Simulation summary

We ran HSE06 on the (100) facet of orthorhombic BeHgS2 (Pmn21, No. 31) (7.4 Å thin film) and found that its surface energy is 0.22 J m⁻².
When the (11-20) facet of rhombohedral RuCoNi2 (R-3m, No. 166) (7.6 Å thin film) is calculated with optB86b-vdW, the mean density of states in a window of roughly ±0.2 eV centred on EF is 1.582 states/eV per atom, the spin polarization near the Fermi level is -37.23 % and the largest local spin magnetic moment μ_spin is 1.861 Bohr magnetons.
We ran AM05 on the Se_Hg^{0} defect (site 3 of 3) in tetragonal CdHg6ZnSe8 (P-42m, No. 111) (32-atom host supercell, chemical potentials taken from the elemental phases) (remark: doubtful: it includes the strain energy of another functional's geometry) and found that its formation enthalpy is 1.76 eV.
We ran optB88-vdW on the Se_Cu^{0} defect in rhombohedral CuGePSe (R3m, No. 160) (28-atom host supercell, chemical potentials taken from the elemental phases) (remark: doubtful: it includes the strain energy of another functional's geometry) and found that its formation enthalpy is 2.41 eV.
When the v_Ni^{0} defect (site 3 of 5) in tetragonal MnNi14As (P4/mmm, No. 123) (32-atom host supercell, chemical potentials taken from the elemental phases) is calculated with r2SCAN+rVV10 (remark: doubtful: it includes the strain energy of another functional's geometry), the formation enthalpy is 1.83 eV.
When tetragonal Nb5S2 (I4/mmm, No. 139) is calculated with r²SCAN, the mean density of states in a window of roughly ±0.2 eV centred on EF is 0.638 states/eV per atom.
We ran r²SCAN on a neutral B vacancy in Ga2Al3BAs6 (Cm) (72-atom cell, from the pure elements) and found that its formation enthalpy is 1.47 eV.
When a neutral Mo-on-Hf antisite (8-fold site) in Hf4MoPd3 (P4/mmm) (32-atom cell) is calculated with PBEsol, the mean density of states in a window of roughly ±0.4 eV centred on EF is 0.861 states/eV per atom.
We ran r²SCAN on Zn substituting for Au in NaAuTe (P63/mmc) (1 in 8) (remark: doubtful) and found that its energy of substitution is 0.46 eV.
We ran PBEsol on the Ga_Ti defect in ilmenite nickel titanate (R-3, No. 148) (1 out of 8) (remark: not the ground state) and found that its energy of substitution is 4.58 eV.
We ran PBEsol on the Li_Ag defect in tetragonal Ca4MgAg (P4/mmm, No. 123) (1 out of 4) and found that its energy of substitution is 0.63 eV.
When the Cu_Te defect (site 1 of 5) in rhombohedral Ga7Te10 (R32, No. 155) (1 out of 20) is calculated with PBEsol, the unit-cell parameter a is 13.96 angstrom, the c lattice constant is 17.42 angstrom, the mean dopant-site bond length (CN = 3) is 2.501 angstrom and the atomic volume change ΔΩ/Ω0 is -6.345 %.
When the (110) facet of B2 neptunium monotelluride (10.4 Å thin film) is calculated with PET-OMat-S (machine-learned potential), the surface energy is 0.54 J m⁻².
We ran PBEsol on the v_F^{0} defect (site 5 of 6) in a sheet of MnAs2F12 (calculated in a cell of 45 atoms) and found that its net spin magnetisation per cell is 14 Bohr magnetons and its largest local spin magnetic moment μ_spin is 4.297 Bohr magnetons.
We ran HSE06 on Au12Ge (Im-3) (remark: doubtful) and found that its mean density of states in a window of roughly ±0.4 eV centred on EF is 0.306 states/eV per atom.
We ran vdW-DF2 on the (010) facet of monoclinic CuBiO2 (C2/m, No. 12) (9.0 Å thin film) and found that its electron affinity χ is 3.68 eV.
We ran AM05 on the (100) facet of tetragonal BaPdSi3 (I4mm, No. 107) (6.6 Å thin film) (remark: doubtful: it includes the strain energy of another functional's geometry) and found that its surface energy is 0.95 J m⁻².
When the (100) facet of tetragonal ScCoBN (P4/nmm, No. 129) (6.6 Å thin film) is calculated with HSE06, the calculated bandgap energy is 0.00 eV.
We ran PET-OMAD-S (machine-learned potential) on tetragonal K4SrCd3Bi4 (I-42m, No. 121) and found that its ΔEf is -0.41 eV/atom.
When the (111) facet of cubic platinum(II,IV) oxide (Pm-3n, No. 223) (8.1 Å thin film) is calculated with HSE03, the mean density of states in a window of roughly ±0.2 eV centred on EF is 0.636 states/eV per atom.
We ran r²SCAN on the (111) surface of Ti3Te (Pm-3m) (11.8 Å film) and found that its workfunction is 3.84 eV.
When the Sb_Be defect in beta-beryllium oxide (1 out of 32) is calculated with PBEsol (remark: doubtful), the calculated widest gap in the density of states around EF is 1.938 eV. Measurements on undoped BeO (wurtzite, P63mc) find a band gap of 10.5 eV (approximate value).
We ran PBEsol on the (11-20) facet of rhombohedral TaWMo4Al2 (R-3m, No. 166) (6.6 Å thin film) and found that its workfunction is 4.75 eV.
When monoclinic CaCd3Zn2N2As2 (Pm, No. 6) is calculated with WC, the mean density of states in a window of roughly ±0.4 eV centred on EF is 0.129 states/eV per atom.
We ran HSE03 on a nanosheet of orthorhombic ScInTe3 (Cmc21, No. 36) (1-layer) and found that its electron affinity χ is 4.45 eV.
We ran PBEsol on the Sc_Ti defect in cubic TiVFeCo (F-43m, No. 216) (1 out of 8) and found that its mean density of states in a window of roughly ±0.4 eV centred on EF is 1.073 states/eV per atom, its spin polarization near the Fermi level is 36.33 %, its net spin magnetisation per cell is 12.99 Bohr magnetons and its largest local spin magnetic moment μ_spin is 1.022 Bohr magnetons.
We ran MS1 on tetragonal Y6In3O2 (I4/mmm, No. 139) and found that its mean density of states in a window of roughly ±0.4 eV centred on EF is 0.511 states/eV per atom.
We ran r2SCAN+SOC on the (010) facet of orthorhombic Hf3Ti2C2N3 (Imm2, No. 44) (8.9 Å thin film) (remark: doubtful: it includes the strain energy of another functional's geometry) and found that its surface energy is 1.62 J m⁻².
We ran HSE06 on the v_I^{0} defect in trigonal KMnSbI6 (P312, No. 149) (calculated in a cell of 27 atoms) (remark: doubtful) and found that its calculated widest gap in the density of states around EF is 1.490 eV.
We ran r²SCAN on the Li_i^{0} defect in tetragonal tungsten trioxide (P-421m, No. 113) (W-rich limit, 32-atom supercell) and found that its formation enthalpy is -2.40 eV.
We ran HSE06 on Cs2ThI2Br4 (I4/mmm) and found that its density is 4.321 g/cc, its average nearest-neighbour interatomic distance is 3.175 angstrom, its unit-cell parameter a is 8.290 angstrom, its c lattice constant is 11.98 angstrom, its avg. NN distance (I) is 3.086 angstrom and its avg. NN distance (Br) is 2.822 angstrom.
When the Va_Au^{0} defect in tetragonal V3Au2 (I4/mmm, No. 139) (calculated in a cell of 25 atoms) is calculated with r²SCAN, the mean density of states in a window of roughly ±0.4 eV centred on EF is 0.802 states/eV per atom.